Simulation summary

Calculations on the Rh/O/Rh sandwich with fcc (001) leads and an O coverage of 3.5 atoms/nm² (bottom layer named first, in-plane close-packed directions parallel) with LAK + Landauer transport (remark: the same calculation in r2SCAN missed its lab check on sharp joins of pure metals; an idealized interface) yield a specific resistance of 0.149 fΩ m², a mean electron reflection probability of 26.4 % and a Landauer conductance per area of 1.770 ×10¹⁵ S/m².
Calculations on the NiSi(010)/F/NiSi(010) sandwich (MnP-type NiSi, 12.3 F atoms per nm²) (bottom layer named first, in-plane close-packed directions parallel) with r²SCAN + Landauer transport (remark: this method missed its lab check on sharp joins of pure metals; an idealized interface) yield a specific resistance of 15.5 fΩ m², a mean electron reflection probability of 89.6 % and a Landauer conductance per area of 0.05775 ×10¹⁵ S/m².
With PBEsol + Landauer transport, we obtain for the Σ3 [1-10] (77-2)/(1 1 10) asymmetrical tilt grain boundary in bcc tantalum (remark: the same calculation in r2SCAN missed its lab check) a specific resistance of 0.580 fΩ m², a mean electron reflection probability (incident from the (77-2) grain) of 50.2 %, a mean electron reflection probability (incident from the (1 1 10) grain) of 51.6 % and a Landauer conductance per area of 0.8773 ×10¹⁵ S/m².
With LAK + Landauer transport, we obtain for the interface between fcc Cu(111) and CaSi2(11-20) (space group R-3m) (layers listed bottom to top, 12:1 commensurate supercell, up to 1.4% strain, close-packed directions misaligned by 1° between successive crystals) (remark: the same calculation in r2SCAN missed its lab check on sharp joins of pure metals; an idealized interface; sensitive to the cell, as the crystal has few channels) a specific resistance of 7.82 fΩ m², a mean electron reflection probability (incident from the lower Cu) of 92.0 %, a mean electron reflection probability (incident from the upper CaSi2) of 46.9 % and a Landauer conductance per area of 0.08880 ×10¹⁵ S/m².
Calculations on the Σ41 (540)[001] symmetric tilt grain boundary in rock-salt TiN with r²SCAN + Landauer transport (remark: this method missed its lab check on pure metals' clean boundaries; a lower structure may exist; may not be converged) yield a specific resistance of 0.639 fΩ m², a mean electron reflection probability of 44.6 % and a Landauer conductance per area of 0.6967 ×10¹⁵ S/m².
Calculations on the Σ31 (7-32)[11-2] symmetric tilt grain boundary in bcc Nb with LAK + Landauer transport (remark: the same calculation in r2SCAN missed its lab check) yield a specific resistance of 0.552 fΩ m², a mean electron reflection probability of 50.9 % and a Landauer conductance per area of 0.9208 ×10¹⁵ S/m².
Calculations on the fcc Rh(111) / 7 atomic planes of Ta-terminated WC-type TaN(0001) / fcc Rh(111) junction (lowest layer named first, shared in-plane supercell holding 16:13:16 surface cells, peak strain 1%, angle between close-packed rows across the lower interface 14°, across the upper 14°, metal on the two sides in twinned orientations) with r²SCAN + Landauer transport (remark: this method missed its lab check on sharp joins of pure metals; an idealized interface; tunneling, so only an order of magnitude; it has moments that may be an artifact) yield a specific resistance of 50.4 fΩ m², a mean electron reflection probability of 99.1 % and a Landauer conductance per area of 0.01968 ×10¹⁵ S/m².
With LAK + Landauer transport, we obtain for the NiAl(110)/C/NiAl(110) sandwich (CsCl-type NiAl, 12.1 C atoms per nm²) (bottom layer named first, in-plane close-packed directions parallel) (remark: the same calculation in r2SCAN missed its lab check on sharp joins of pure metals; an idealized interface) a specific resistance of 1.44 fΩ m², a mean electron reflection probability of 59.7 % and a Landauer conductance per area of 0.4132 ×10¹⁵ S/m².
With LAK + Landauer transport, we obtain for the asymmetric 44.4° grain boundary (1 -11 5)/(-1 -1 1) (Σ21) in fcc Ir (remark: the same calculation in r2SCAN missed its lab check) a specific resistance of 0.669 fΩ m², a mean electron reflection probability (incident from the (1 -11 5) grain) of 58.2 %, a mean electron reflection probability (incident from the (-1 -1 1) grain) of 54.6 % and a Landauer conductance per area of 0.8427 ×10¹⁵ S/m².
Calculations on the C54 TiSi2(001) / about 5 Å of melt-quenched TiN / C54 TiSi2(001) junction (the lowest in energy of 3 small samples, listed from the bottom up, close-packed rows parallel, with a the shortest axis and c the longest) with r²SCAN + Landauer transport (remark: this method missed its lab check on sharp joins of pure metals; a learned potential made the glass; the film has reacted with the leads) yield a specific resistance of 4.21 fΩ m², a mean electron reflection probability of 69.4 % and a Landauer conductance per area of 0.1649 ×10¹⁵ S/m².
Calculations on the Σ59 (553)[1-10] symmetric tilt grain boundary in bcc W with LAK + Landauer transport (remark: the same calculation in r2SCAN missed its lab check) yield a specific resistance of 1.97 fΩ m², a mean electron reflection probability of 59.0 % and a Landauer conductance per area of 0.2995 ×10¹⁵ S/m².
Calculations on the hcp Ru(0001) / Nb-terminated A15 Nb3Al(001) junction (layers listed bottom to top, 17:4 commensurate supercell, up to 1.6% strain, close-packed directions misaligned by 7° between successive crystals) with r²SCAN + Landauer transport (remark: this method missed its lab check on sharp joins of pure metals; an idealized interface; may not be converged; it has moments that may be an artifact) yield a specific resistance of 1.61 fΩ m², a mean electron reflection probability (incident from the lower Ru) of 76.9 %, a mean electron reflection probability (incident from the upper Nb3Al) of 48.7 % and a Landauer conductance per area of 0.3896 ×10¹⁵ S/m².
Calculations on Si substituting for Mo at the asymmetric 60° grain boundary (-9 3 4)/(-5 -1 20) in C11b MoSi2 (lowest-energy of the configurations sampled, 3.32 antisite atoms nm⁻²) with PBEsol + Landauer transport (remark: the same calculation in r2SCAN missed its lab check on pure metals' clean boundaries; a lower structure may exist; sensitive to the cell, as the crystal has few channels) yield a specific resistance of 22.1 fΩ m², a mean electron reflection probability (incident from the (-9 3 4) grain) of 73.4 %, a mean electron reflection probability (incident from the (-5 -1 20) grain) of 78.2 % and a Landauer conductance per area of 0.03427 ×10¹⁵ S/m².
Calculations on fcc Cu [110]-tilt asymmetric GB (-6 6 7)/(-7 7 5) (12.7°) with PBEsol + Landauer transport (remark: the same calculation in r2SCAN missed its lab check; a lower structure may exist; may depend on the cell's size; may not be converged) yield a specific resistance of 0.136 fΩ m², a mean electron reflection probability (incident from the (-6 6 7) grain) of 12.9 %, a mean electron reflection probability (incident from the (-7 7 5) grain) of 13.4 % and a Landauer conductance per area of 0.9684 ×10¹⁵ S/m².
Calculations on the Cu(001) / Rh(001) heterojunction, both fcc (layers listed bottom to top, 10:9 commensurate supercell, up to 0.4% strain, close-packed directions misaligned by 18° between successive crystals) with PBEsol + Landauer transport (remark: the same calculation in r2SCAN missed its lab check; an idealized interface) yield a specific resistance of 0.584 fΩ m², a mean electron reflection probability (incident from the lower Cu) of 27.3 %, a mean electron reflection probability (incident from the upper Rh) of 66.5 % and a Landauer conductance per area of 0.8027 ×10¹⁵ S/m².
Calculations on the Σ67 (337)[1-10] symmetric tilt grain boundary in rock-salt TiC with PBEsol + Landauer transport (remark: the same calculation in r2SCAN missed its lab check on pure metals' clean boundaries) yield a specific resistance of 22.9 fΩ m², a mean electron reflection probability of 88.1 % and a Landauer conductance per area of 0.03842 ×10¹⁵ S/m².
Calculations on the Ir/TaN/Ir sandwich with fcc (111) metal and a 15-plane, Ta-terminated B1 TaN(111) interlayer (layers given from bottom to top, coincidence supercell of 4:3:4 surface cells, strain ≤ 0.7%, close-packed directions rotated by 30° then 30° from one crystal to the next, both leads in the same orientation) with LAK + Landauer transport (remark: the same calculation in r2SCAN missed its lab check on sharp joins of pure metals; an idealized interface; a lower structure may exist) yield a specific resistance of 2.22 fΩ m², a mean electron reflection probability of 80.4 % and a Landauer conductance per area of 0.3627 ×10¹⁵ S/m².
With LAK + Landauer transport, we obtain for the Σ27 (552)[1-10] symmetric tilt grain boundary in CsCl-type RhAl (remark: the same calculation in r2SCAN missed its lab check on pure metals' clean boundaries) a specific resistance of 3.68 fΩ m², a mean electron reflection probability of 59.8 % and a Landauer conductance per area of 0.1625 ×10¹⁵ S/m².
Calculations on the (30-32)[1-210] STGB in hcp Os with LAK + Landauer transport (remark: the same calculation in r2SCAN missed its lab check) yield a specific resistance of 1.09 fΩ m², a mean electron reflection probability of 57.1 % and a Landauer conductance per area of 0.5219 ×10¹⁵ S/m².
With r²SCAN + Landauer transport, we obtain for the asymmetric 78° grain boundary (-7 -4 5)/(-8 -1 -5) in θ-CuAl2 (remark: this method missed its lab check on pure metals' clean boundaries) a specific resistance of 0.947 fΩ m², a mean electron reflection probability (incident from the (-7 -4 5) grain) of 47.9 %, a mean electron reflection probability (incident from the (-8 -1 -5) grain) of 47.3 % and a Landauer conductance per area of 0.5022 ×10¹⁵ S/m².
Calculations on the asymmetric 48.2° grain boundary (5 -7 1)/(-1 -1 1) (Σ15) in fluorite NiSi2 with r²SCAN + Landauer transport (remark: this method missed its lab check on pure metals' clean boundaries; a form of nearly equal energy has another resistance) yield a specific resistance of 3.97 fΩ m², a mean electron reflection probability (incident from the (5 -7 1) grain) of 68.0 %, a mean electron reflection probability (incident from the (-1 -1 1) grain) of 69.7 % and a Landauer conductance per area of 0.1733 ×10¹⁵ S/m².
With PBEsol + spin-orbit coupling + Landauer transport, we obtain for the hcp Ru(0001) / Hf-terminated CuAl2-type Hf2Si(110) junction (layers listed bottom to top, 4:1 commensurate supercell, up to 2.3% strain, close-packed directions misaligned by 27° between successive crystals) (remark: the same calculation in r2SCAN missed its lab check on sharp joins of pure metals; an idealized interface) a specific resistance of 5.04 fΩ m², a mean electron reflection probability (incident from the lower Ru) of 91.5 %, a mean electron reflection probability (incident from the upper Hf2Si) of 52.4 % and a Landauer conductance per area of 0.1428 ×10¹⁵ S/m².
Calculations on the fcc Cu(111) – a-TaN – fcc Cu(111) junction, a-TaN melt-quenched and about 10 Å thick (lowest-energy of 3 small samples, listed bottom to top, close-packed rows parallel, both leads aligned) with PBEsol + Landauer transport (remark: the same calculation in r2SCAN missed its lab check on sharp joins of pure metals; a learned potential made the glass) yield a specific resistance of 3.06 fΩ m², a mean electron reflection probability of 77.3 % and a Landauer conductance per area of 0.2524 ×10¹⁵ S/m².
Calculations on the fcc Rh(111) / 1 atomic plane of bcc Mo(110) / fcc Rh(111) junction (lowest layer named first, shared in-plane supercell holding 6:5:6 surface cells, peak strain 3%, angle between close-packed rows across the lower interface 19°, across the upper 19°, metal on the two sides in twinned orientations) with LAK + Landauer transport (remark: the same calculation in r2SCAN missed its lab check on sharp joins of pure metals; an idealized interface; a layer is distorted or partly rebuilt) yield a specific resistance of 0.886 fΩ m², a mean electron reflection probability of 66.7 % and a Landauer conductance per area of 0.7532 ×10¹⁵ S/m².
Calculations on the Σ17 (334)[1-10] symmetric tilt grain boundary in CsCl-type IrAl with PBEsol + spin-orbit coupling + Landauer transport (remark: the same calculation in r2SCAN missed its lab check on pure metals' clean boundaries; may not be converged) yield a specific resistance of 9.48 fΩ m², a mean electron reflection probability of 74.4 % and a Landauer conductance per area of 0.07850 ×10¹⁵ S/m².
Calculations on the L12 Al3Sc(111) / C11b WSi2(110) junction (layers listed bottom to top, 4:7 commensurate supercell, up to 2% strain, close-packed directions misaligned by 10° between successive crystals) with r²SCAN + Landauer transport (remark: this method missed its lab check on sharp joins of pure metals; an idealized interface; sensitive to the cell, as the crystal has few channels) yield a specific resistance of 7.54 fΩ m², a mean electron reflection probability (incident from the lower Al3Sc) of 84.8 %, a mean electron reflection probability (incident from the upper WSi2) of 38.2 % and a Landauer conductance per area of 0.08153 ×10¹⁵ S/m².
Calculations on the Σ3 (110)/(114)[1-10] asymmetric tilt grain boundary in fcc Au with r²SCAN + Landauer transport (remark: this method missed its lab check) yield a specific resistance of 0.144 fΩ m², a mean electron reflection probability (incident from the (110) grain) of 12.6 %, a mean electron reflection probability (incident from the (114) grain) of 10.1 % and a Landauer conductance per area of 0.7899 ×10¹⁵ S/m².
Calculations on the (1 0 11)[010] symmetric tilt grain boundary in C11b WSi2 with r²SCAN + Landauer transport (remark: this method missed its lab check on pure metals' clean boundaries; sensitive to the cell, as the crystal has few channels; may not be converged) yield a specific resistance of 9.60 fΩ m², a mean electron reflection probability of 58.1 % and a Landauer conductance per area of 0.06051 ×10¹⁵ S/m².
With PBEsol + Landauer transport, we obtain for the hcp/bcc Re(0001)/Mo(110) heterointerface (layers listed bottom to top, 15:14 commensurate supercell, up to 0.7% strain, close-packed directions misaligned by 11° between successive crystals) (remark: the same calculation in r2SCAN missed its lab check; an idealized interface) a specific resistance of 0.768 fΩ m², a mean electron reflection probability (incident from the lower Re) of 57.2 %, a mean electron reflection probability (incident from the upper Mo) of 44.6 % and a Landauer conductance per area of 0.6628 ×10¹⁵ S/m².
With LAK + Landauer transport, we obtain for the asymmetric 22.6° grain boundary (13 -11 3)/(7 13 -9) (Σ13) in fluorite CoSi2 (remark: the same calculation in r2SCAN missed its lab check on pure metals' clean boundaries) a specific resistance of 2.10 fΩ m², a mean electron reflection probability (incident from the (13 -11 3) grain) of 62.4 %, a mean electron reflection probability (incident from the (7 13 -9) grain) of 63.1 % and a Landauer conductance per area of 0.2992 ×10¹⁵ S/m².
With PBEsol + Landauer transport, we obtain for the Σ11 (110) twist grain boundary in bcc Mo (remark: the same calculation in r2SCAN missed its lab check) a specific resistance of 0.976 fΩ m², a mean electron reflection probability of 53.9 % and a Landauer conductance per area of 0.5522 ×10¹⁵ S/m².
Calculations on the a fault with a vector of about [0.63 -0.63 0.5], which began as the antiphase boundary on (1 1 0) with displacement vector 1/2[1 -1 1] in CsCl-type RuAl with LAK + Landauer transport (remark: the same calculation in r2SCAN missed its lab check on pure metals' clean boundaries; it slid to another displacement vector as it relaxed) yield a specific resistance of 1.82 fΩ m², a mean electron reflection probability of 71.2 % and a Landauer conductance per area of 0.3909 ×10¹⁵ S/m².